Task: estimate the r2SCAN-D4/SMD//B3LYP-D4 result for rupture of the silicon–carbon bond of the low-k organosilicate model compound Si(OH)₃-CH₃ by the HF₂⁻ anion in an aqueous medium (with 6 extra explicit water molecules and 1 M etchant, via an associative route) (remark: this method missed its lab check).
Answer: Δ‡G at 25 °C (greatest increase from the reactants or any preceding local minimum) 139.0 kJ mol⁻¹ and log₁₀(k_TST/s⁻¹) per bond (25 °C, [etchant] = 1 M) -11.6

Q: What does r2SCAN-D4/SMD//B3LYP-D4 give for the aqueous cleavage of the Sn-O bond of Sn(OH)3-OGa(OH)2(H2O) (a cluster model of an oxide of In, Ga, Zn or Sn, such as IGZO or ITO) by HF2⁻ (3 further explicit waters, etchant at 1 mol/L, a path on which the metal first binds the new group) (remark: this method missed its lab check; the metal has fewer neighbors than in many solids, so may react far more easily than its film; the metal may hold too few waters; ωB97M-V's barriers on metals are below measured ones; forms with a further bridge, which can be much lower, were left out)?
A: The Δ‡G at 25 °C (greatest increase from the reactants or any preceding local minimum) is 38.7 kJ mol⁻¹ and the log₁₀(k_TST/s⁻¹) per bond (25 °C, [etchant] = 1 M) is 6.0.